Computed values

[optB88-vdW] SrAg₃ (P6₃/mmc) (remark: doubtful: it includes the strain energy of another functional's geometry): energy relative to the R-3m structure = -24.08 meV/atom
[PET-OMat-S (machine-learned potential)] phosphorus (P) (Im3̄m) (remark: doubtful: it includes the strain energy of another functional's geometry): energy relative to the R-3m structure = 681.1 meV/atom
[rMS-RPBEl] zinc selenide (ZnSe) (P6₃/mmc) (remark: doubtful: it includes the strain energy of another functional's geometry): energy relative to the R-3m structure = 241.6 meV/atom
[rev-vdW-DF2] CsVCl6 (F-43m) (remark: doubtful: it includes the strain energy of another functional's geometry): energy relative to the R-3m structure = 10.47 meV/atom
[MACE-MPA-0+D3(BJ) (machine-learned potential)] magnesium indium selenide (MgIn₂Se₄) (I4̄): energy relative to the R-3m structure = 12.14 meV/atom
[r²SCAN+rVV10] sodium oxide (Na₂O) (P6₃/mmc) (remark: doubtful: it includes the strain energy of another functional's geometry): energy relative to the R-3m structure = 98.58 meV/atom
[RPA@r²SCAN] TiSe2 (P63/mmc): energy relative to the R-3m structure = 118.8 meV/atom
[PET-OMat-S (machine-learned potential)] ordered Mg₀.₅Cd₀.₅Cl (P6₃/mmc) (remark: doubtful: it includes the strain energy of another functional's geometry): energy relative to the R-3m structure = -0.05 meV/atom